Calculated properties

formula; symmetry; functional; volume [Å³/atom]
TiCu₃LiS₄; P-43m, cubic; r2SCAN meta-GGA; 18
Eu₂RaF₈; C2/m, monoclinic; r2SCAN meta-GGA; 15
AlCuAg₂Te₄; I-4, tetragonal; r2SCAN+rVV10; 29
Ti6AuSb2; P-62m; r2SCAN meta-GGA; 18